Calculated properties

Compound & Symmetry & System & Theory & Remark & Result \\
\hline
Zn₂AsI(11-20) & P3m1 & 8.3 Å film & HSE06@PBE & - & calculated smallest direct gap 2.421 eV \\
PbSiGe₂(11-20) & R3m & 12.7 Å film & PBE & - & work function 4.51 eV \\
InGaSSe & P-3m1 & neutral vacancy on the Ga sublattice, 32-atom cell, from the pure elements & SevenNet-0+D3(BJ) (machine-learned potential) & - & formation energy 1.64 eV \\
Sn & - & (110) film, about 12 Å thick & LDA & - & work function 4.61 eV \\
B2 CoFe(110) & - & 9.9 Å film & LDA & doubtful: it includes the strain energy of another functional's geometry & surface energy 3.05 J/m2 \\
CoCu(100) & C2/m & 16.2 Å film & vdW-DF-cx & - & net magnetic moment 0.76 μB/atom \\
ordered In₀.₈Al₀.₂P & R3m & - & GFN1-xTB (tight binding) & - & bulk modulus 68 GPa \\
Pb4C3Ge & P3m1 & (11-20) surface, 7.9 Å film & PBE & - & surface energy 0.55 J/m2 \\